crystal  symmetry  system  functional  remark  result
WSn3S3Se5  P3m1  -  rSCAN  -  electronic DOS in a window of about ±0.4 eV centered on the Fermi energy 0.200 states/eV per atom
Rb2TaF4  Fmmm  -  HSE06  -  electronic DOS in a window of about ±0.4 eV centered on the Fermi energy 0.335 states/eV per atom
Hf3S2Se2Te2  C2/m  -  r²SCAN+D3(BJ)  -  electronic DOS in a window of about ±0.4 eV centered on the Fermi energy 0.128 states/eV per atom
ZrTi3Te8  R-3m  -1% uniaxial strain along [1-100]  OFR2  -  electronic DOS in a window of about ±0.4 eV centered on the Fermi energy 0.425 states/eV per atom
SrMgAg2AlIn  C2/m  -  r2SCAN  -  electronic DOS in a window of about ±0.4 eV centered on the Fermi energy 0.378 states/eV per atom; Γ-point frequency of the computational cell's topmost phonon branch 273.8 1/cm; enthalpy of mixing ΔH_mix from the P-3m1 end members SrMgAg2In2 and SrMgAg2Al2 0.136 meV per atom
Sr2CaAu3Si6  C2/m  on the lattice of Sr2CaPd3Si6  vdW-DF3-opt2  doubtful: it relaxed to a cell whose proportions differ from the given one's by over 8%  electronic DOS in a window of about ±0.4 eV centered on the Fermi energy 0.297 states/eV per atom
V2B  I4/mcm  -  LAK  -  electronic DOS in a window of about ±0.4 eV centered on the Fermi energy 0.533 states/eV per atom
Nb2Ni4Al3Ge3  I4/mmm  at 20 GPa  optB88-vdW  -  electronic DOS in a window of about ±0.4 eV centered on the Fermi energy 0.323 states/eV per atom
NbF4  P21/c  on the lattice of VF4  vdW-DF2  -  electronic DOS in a window of about ±0.4 eV centered on the Fermi energy 0.529 states/eV per atom
Y3Au3Ag3Al2Ga  Imm2  +1.2% uniaxial strain along [001]  HSE06  -  electronic DOS in a window of about ±0.4 eV centered on the Fermi energy 0.307 states/eV per atom
Cu2AlGa3O8  R-3m  -  PBEsol  -  electronic DOS in a window of about ±0.4 eV centered on the Fermi energy 0.481 states/eV per atom; spin polarization near the Fermi level -69.03 %; maximum spin magnetic moment on a single atom 0.618 μ_B
AlB2-type TiB2  P6/mmm  -  PBEsol  -  electronic DOS in a window of about ±0.4 eV centered on the Fermi energy 0.138 states/eV per atom; direction-averaged Drude plasma frequency 3.587 eV; intraband plasma frequency ω_p (E ∥ ab) 3.694 eV; (ρλ)_avg over directions 22.95 10⁻¹⁶ Ω m²; ρ_0λ within the basal plane 21.08 10⁻¹⁶ Ω m²; c-axis resistivity scaling figure of merit (ρ_0λ) 27.88 10⁻¹⁶ Ω m²
La2SbS  C2/m  -  r²SCAN+D3(BJ)  -  electronic DOS in a window of about ±0.4 eV centered on the Fermi energy 0.438 states/eV per atom
LaMo5  P4/mmm  -  r2SCAN  -  electronic DOS in a window of about ±0.4 eV centered on the Fermi energy 0.985 states/eV per atom; Γ-point frequency of the computational cell's topmost phonon branch 245.9 1/cm
Nb2Rh2BiSb  P-4m2  -  HISS  -  electronic DOS in a window of about ±0.4 eV centered on the Fermi energy 0.410 states/eV per atom; spin polarization near the Fermi level 82.81 %; maximum spin magnetic moment on a single atom 1.440 μ_B; enthalpy of mixing ΔH_mix from the F-43m end members NbRhSb and NbRhBi -31.77 meV per atom
Pd3Mg2In  P-3m1  -  LDA  -  electronic DOS in a window of about ±0.4 eV centered on the Fermi energy 0.374 states/eV per atom; enthalpy of mixing ΔH_mix from the Pm-3m end members PdIn and PdMg -44.82 meV per atom
Hf2TiCoV4Ge4  Amm2  at 15 GPa  SG4  -  electronic DOS in a window of about ±0.4 eV centered on the Fermi energy 0.708 states/eV per atom
Co2Al2SiGe  Imma  -  rev-vdW-DF2  -  electronic DOS in a window of about ±0.4 eV centered on the Fermi energy 0.472 states/eV per atom; spin polarization near the Fermi level 10.63 %; maximum spin magnetic moment on a single atom 0.410 μ_B
RuTiAl  I4mm  -  LDA  -  electronic DOS in a window of about ±0.4 eV centered on the Fermi energy 0.923 states/eV per atom; maximum spin magnetic moment on a single atom 0.000 μ_B
Hf2ZrRh6Ga3  Immm  -  PBEsol  -  electronic DOS in a window of about ±0.4 eV centered on the Fermi energy 0.298 states/eV per atom; Voigt–Reuss–Hill shear modulus 79.65 GPa; VRH-averaged elastic modulus E 211.7 GPa; Γ-point frequency of the computational cell's topmost phonon branch 225.3 1/cm; enthalpy of mixing ΔH_mix from the I4/mmm end members HfRh2Ga and ZrRh2Ga -0.142 meV per atom; ν_H 0.329
NbW3  P4/mmm  -  r2SCAN  -  electronic DOS in a window of about ±0.4 eV centered on the Fermi energy 0.383 states/eV per atom
TiTa2Ge6  C222  -  HSE03  -  electronic DOS in a window of about ±0.4 eV centered on the Fermi energy 0.262 states/eV per atom
Ni5AuSn6  R-3  at 12 GPa  r2SCAN  -  electronic DOS in a window of about ±0.4 eV centered on the Fermi energy 0.408 states/eV per atom
Sc2Zr2CoNiZn2  I4mm  -  PBEsol  -  electronic DOS in a window of about ±0.4 eV centered on the Fermi energy 0.817 states/eV per atom; Voigt–Reuss–Hill shear modulus 41.17 GPa; VRH-averaged elastic modulus E 109.9 GPa; Γ-point frequency of the computational cell's topmost phonon branch 254.6 1/cm; enthalpy of mixing ΔH_mix from the P4mm end members ScZrCoZn and ScZrNiZn -2.079 meV per atom; ν_H 0.334